amorphous 5:1:6 indium-gallium-zinc oxide, In atom (bonded to 4 O; 3.70 Å from the defect) at an O vacancy holding one H (charge +1; as H on metal; the missing O was bonded to 1 In, 1 Ga and 1 Zn; nearest metals Ga at 1.8 Å, In at 2.0 Å, Zn at 2.8 Å, In at 3.4 Å and Zn at 3.7 Å) by r2SCAN meta-GGA (remark: such values missed their lab check, which had only other elements; a learned potential made the glass; the sign means little, as η is near 1) -> quadrupole coupling C_Q of ¹¹⁵In -180 MHz, field-gradient asymmetry η 0.95
NbOI₂-type NbOBr₂ monolayer, under -4% biaxial strain, relaxed from a polar initial structure by GGA-PBEsol (remark: not checked against measurements; it has no polar well) -> lattice constant along the metal-oxygen chain axis 3.709 Å, lattice constant along the halogen-bridged axis 6.687 Å, thickness between its outer atomic planes 4.21 Å, metal dimerization (long minus short metal-metal distance across the halogen bridges) 0.836 Å, 2D stress along the metal-oxygen chain axis (positive if tensile) -6.98 N/m, 2D stress along the halogen-bridged axis (positive if tensile) -2.89 N/m
monoclinic HfO2 (P21/c), interstitial Hf, net spin 0 μB at charge +2 and 1 μB at charge +1 by HISS (remark: this method missed its lab check) -> transition level above valence band (+2/+1) 4.95 eV, transition level below conduction band (+2/+1) 1.62 eV
GaAs (F4̄3m), As recoil, [0.75 0.4 1] knock-on in a 144-atom cell at 0 K, 4-fold coordinated by Ga, launched 54° from the vector to a bonded neighbour, initial line of flight passing 1.3 Å from the As atom 3.8 Å ahead by r²SCAN molecular dynamics (remark: not checked against measurements) -> threshold displacement energy (for any lasting damage) 13.7 eV, threshold displacement energy (for a Frenkel pair, not necessarily of the struck atom) 15.0 eV
amorphous InGaZnO4, O atom (bonded to 1 In and 2 Ga; 3.24 Å from the defect) at an O vacancy (charge +2; the missing O was bonded to 2 Ga and 1 Zn; nearest metals Zn at 1.9 Å, Ga at 2.1 Å, Ga at 2.7 Å, In at 3.6 Å and Ga at 3.8 Å) by r2SCAN meta-GGA (remark: not checked against measurements; a learned potential made the glass; includes a lasting rearrangement of the glass; without the cell's charged background, about 0.2 eV higher per unit of positive charge; with the core hole its sign may differ) -> initial-state O 1s binding-energy shift (relative to its element's mean in the defect-free film) 0.62 eV, initial-state O 1s binding-energy shift (relative to the same atom without the defect) 0.32 eV
amorphous In-Ga-Zn oxide (In:Ga:Zn = 1:3:6), Zn atom (with a share of the trapped electrons; neighbours O at 1.95, 1.96 and 2.37 Å; nearest metal Zn at 2.58 Å; 3.72 Å from the defect) at an O vacancy holding one H (charge -1; as H on metal; the missing O was bonded to 2 Ga and 2 Zn; nearest metals Ga at 1.8 Å, Ga at 2.2 Å, Zn at 2.4 Å, Zn at 2.6 Å and Zn at 2.9 Å) by HSE06 ΔSCF on r²SCAN geometries (remark: not checked against measurements; a learned potential made the glass; metals trap two of the electrons, and in HSE06 such forms are almost never as stable as charge +1; without the cell's charged background, about 0.2 eV higher per unit of positive charge) -> core-level Zn 2p binding-energy shift (relative to its element's mean in the defect-free film) 0.05 eV
CH3C adsorbed on Al/Sc-terminated Al3Sc(111) by rev-vdW-DF2 -> net Bader charge on the adsorbate -1.80 e, work function change on adsorption (one adsorbate per 1.16 nm²) -0.14 eV, highest harmonic wavenumber of the adsorbate 2974 cm-1
aqueous cleavage of the Si-O bond of SiF3-OSO2OH (a cluster model of SiO2 in sulfuric acid) by H3PO4, microsolvated by 3 extra waters, 1 mol/L etchant, associative route by ωB97M-V/C-PCM//B3LYP-D4 (remark: this method missed its lab check) -> Gibbs energy barrier at 25 °C (largest rise from the reactants or any minimum reached first) 39.4 kJ/mol, log10 of the Eyring rate per bond in s⁻¹ (25 °C, 1 mol/L of etchant) 5.9